Relaxed structures from a DFT study of a free-standing (001) film of 2 cation layers cut from polar orthorhombic (Pca21) HfO2; polar axis c, with 2 H2O taken up on each face per 26 Å² cell

They can include metastable forms, forms that only their symmetry keeps from distorting, and reference structures, such as a clean host or a free molecule. Many lattices were held, and may come from another functional. Learned potentials proposed many of the starting structures, and made any amorphous part.

A film (8 H, 4 Hf and 12 O atoms), relaxed in r2SCAN+rVV10:
24
Lattice="5.0147 0 0 0 5.2247 0 0 0 20.8" pbc="T T F"
H 2.465 1.08 6.982
H 4.941 1.074 7.278
O 2.902 0.796 7.788
H 1.339 2.775 7.753
H 3.966 4.676 7.843
O 2.083 3.389 7.925
O 0.339 1.403 8.084
O 4.64 4.04 8.155
Hf 3.633 2.408 9.095
Hf 1.364 4.979 9.114
O 2.345 1.198 10.287
O 2.736 3.837 10.357
O 4.795 1.877 10.624
O 0.294 4.492 10.695
Hf 3.755 0.221 11.689
Hf 1.265 2.841 11.717
O 2.846 1.912 12.729
O 2.204 4.528 12.773
O 0.34 1.078 12.93
H 3.521 2.605 12.955
O 4.695 3.681 12.952
H 1.526 5.22 12.983
H 0.071 1.411 13.79
H 4.937 4.018 13.818
